First-principles data

tungsten-containing Σ = 7 (321)[-111] symmetrical tilt boundary in face-centred cubic Cu, on Cu sites, solute coverage 4.18 atoms/nm² by PBEsol + Landauer transport (remark: the same calculation in r2SCAN missed its lab check on pure metals' clean boundaries; may not be converged) -> change in specific resistance relative to the clean grain boundary 0.764 fΩ m², resistance-area product 0.920 fΩ m², mean electron reflectivity 51.3 %, Landauer conductance per unit area 0.5580 ×10¹⁵ S/m²
Mn_Ru defect at the Σ9 (221)[1-10] symmetric tilt GB in CsCl-type RuAl, solute coverage of 1.25 nm⁻² by PBEsol + Landauer transport (remark: the same calculation in r2SCAN missed its lab check on pure metals' clean boundaries; what a magnetic solute adds depends strongly on the functional; may not be converged) -> change in specific resistance relative to the clean grain boundary 0.166 fΩ m², resistance-area product 0.985 fΩ m², mean electron reflectivity 57.6 %, Landauer conductance per unit area 0.5845 ×10¹⁵ S/m²
(21-31) twin in hcp Ru with S atoms at the boundary, interstitial impurity, 1.07 impurity atoms per nm² by LAK + Landauer transport (remark: the same calculation in r2SCAN missed its lab check on pure metals' clean boundaries; may not be converged) -> change in specific resistance relative to the clean grain boundary -0.014 fΩ m², resistance-area product 0.764 fΩ m², mean electron reflectivity 53.7 %, Landauer conductance per unit area 0.7034 ×10¹⁵ S/m²
Cl-decorated Σ3(111)/[1-10] coherent twin GB in fcc-Rh, on Rh sites, solute coverage 5.33 atoms/nm² by LAK + Landauer transport (remark: the same calculation in r2SCAN missed its lab check on pure metals' clean boundaries; may not be converged) -> change in specific resistance relative to the clean grain boundary 0.3 fΩ m², resistance-area product 0.367 fΩ m², mean electron reflectivity 45.0 %, Landauer conductance per unit area 1.227 ×10¹⁵ S/m²
zinc substituted on the Al sublattice at the symmetric (112)[1-10] tilt grain boundary in θ-CuAl₂, solute coverage of 1.21 nm⁻² by PBEsol + Landauer transport (remark: the same calculation in r2SCAN missed its lab check on pure metals' clean boundaries; may include another fault beside the boundary; a lower structure may exist; may not be converged) -> change in specific resistance relative to the clean grain boundary -0.011 fΩ m², resistance-area product 0.505 fΩ m², mean electron reflectivity 34.2 %, Landauer conductance per unit area 0.6767 ×10¹⁵ S/m²
Si impurity in a Σ7 [-111](321) symmetric tilt boundary of BCC W, on W sites, solute coverage 2.66 atoms/nm² by r2SCAN + Landauer transport (remark: this method missed its lab check on pure metals' clean boundaries; may not be converged) -> change in specific resistance relative to the clean grain boundary 0.5 fΩ m², resistance-area product 1.68 fΩ m², mean electron reflectivity 58.1 %, Landauer conductance per unit area 0.3466 ×10¹⁵ S/m²
Al substituting for Si at the (101) twin boundary in C54 TiSi2, 1.24 solute atoms per nm², with a the shortest axis and c the longest by r2SCAN + Landauer transport (remark: this method missed its lab check on pure metals' clean boundaries; may not be converged) -> change in specific resistance relative to the clean grain boundary -0.004 fΩ m², resistance-area product 0.978 fΩ m², mean electron reflectivity 38.6 %, Landauer conductance per unit area 0.3949 ×10¹⁵ S/m²
Mg at the Σ11 (113)[1-10] symmetric tilt grain boundary in bcc Mo, substituting for Mo, 1.01 solute atoms per nm² by r2SCAN + Landauer transport (remark: this method missed its lab check on pure metals' clean boundaries; may not be converged; the boundary changed form in its last relaxation) -> change in specific resistance relative to the clean grain boundary 0.030 fΩ m², resistance-area product 0.888 fΩ m², mean electron reflectivity 52.0 %, Landauer conductance per unit area 0.5854 ×10¹⁵ S/m²
nickel at the Σ5 [001](310) symmetrical tilt grain boundary in fcc aluminum, interstitial impurity, 0.99 impurity atoms per nm² by r2SCAN + Landauer transport (remark: this method missed its lab check on pure metals' clean boundaries; may not be converged) -> change in specific resistance relative to the clean grain boundary 0.023 fΩ m², resistance-area product 0.369 fΩ m², mean electron reflectivity 34.6 %, Landauer conductance per unit area 0.9390 ×10¹⁵ S/m²
Ti-on-Al substitutional defect at a CsCl-type NiAl Σ5 (210)[001] symmetric tilt CSL boundary, solute coverage of 1.36 nm⁻² by PBEsol + Landauer transport (remark: the same calculation in r2SCAN missed its lab check on pure metals' clean boundaries; may not be converged) -> change in specific resistance relative to the clean grain boundary 0.084 fΩ m², resistance-area product 0.866 fΩ m², mean electron reflectivity 47.0 %, Landauer conductance per unit area 0.5424 ×10¹⁵ S/m²
W at the Σ3(112)[1-10] symmetric tilt GB in fcc Ir, on Ir sites, solute coverage 2.76 atoms/nm² by PBEsol + Landauer transport (remark: the same calculation in r2SCAN missed its lab check on pure metals' clean boundaries; the solute hardly binds there; the solute's site lies off the boundary plane; may not be converged) -> change in specific resistance relative to the clean grain boundary 0.072 fΩ m², resistance-area product 0.634 fΩ m², mean electron reflectivity 56.1 %, Landauer conductance per unit area 0.8842 ×10¹⁵ S/m²